Simulation summary

Co₄Si₃B (space group R3) was studied in DFT-r2SCAN, where its ΔH_f equals -0.31 eV per atom.

K₂SnSiTe₄ (space group I4̄2m) was studied in r2SCAN+rVV10, where its ΔH_f equals -0.64 eV per atom.

Within DFT-r2SCAN, MnU2N3 (space group Immm) is found to have a ΔH_f of -1.39 eV per atom.

Cs₂SCl₆ (space group Fm3̄m) (nonmagnetic calculation) was studied in DFT-r2SCAN, where its ΔH_f equals -1.23 eV per atom.